Simulation summary

- Si(111), with one H on each top Si atom, etch step (*Si)3SiH + HF(g) + HF(g) → (*Si)3SiF + HF(g) + H2(g) (HF replacing H, with a second HF as the proton's relay), 1.15 nm² cell: r2SCAN+rVV10 silicon-fluorine distance in the transition-state geometry, for the bond that forms 2.04 Å, fluorine-hydrogen distance in the transition-state geometry, for the bond that forms 1.13 Å, H-H distance at the transition state (a bond that the reaction forms) 0.94 Å, F-H distance at the transition state, a bond that the reaction breaks, shorter of two 1.15 Å, F–H distance at the saddle point, longer of two bonds broken by the reaction 1.24 Å, r(Si-H) at the TS, bond broken 1.70 Å
- α-cristobalite SiO2(101) with 4.9 single silanols per nm², etch step (*NH)2(*O)SiF + HF(g) → (*NH)(*O)SiF2···*NH2 (HF adding across the Si-N back bond; NH in place of two of the site's O neighbours), 1.63 nm² cell: r2SCAN+rVV10 silicon-fluorine distance in the transition-state geometry, for the bond that forms 2.15 Å, nitrogen-hydrogen distance in the transition-state geometry, for the bond that forms 1.20 Å, r(F-H) at the TS, bond broken 1.24 Å, lower bound on the imaginary frequency of the first-order saddle point 616 cm^-1